Calculated properties

formula	case	theory	remark	⁷¹Ga quadrupole coupling constant (C_Q) [MHz]	EFG asymmetry parameter η
InGaZnO4 in a low-density amorphous state at 5.24 g/cm³	Ga atom (bonded to 4 O; 3.09 Å from the defect) at an O vacancy (charge +2; the missing O was bonded to 1 In and 2 Zn; nearest metals Zn at 2.2 Å, In at 2.4 Å, Zn at 3.0 Å, Ga at 3.1 Å and Ga at 3.2 Å)	DFT-r2SCAN	such values missed their lab check; a learned potential made the glass	16.4	0.40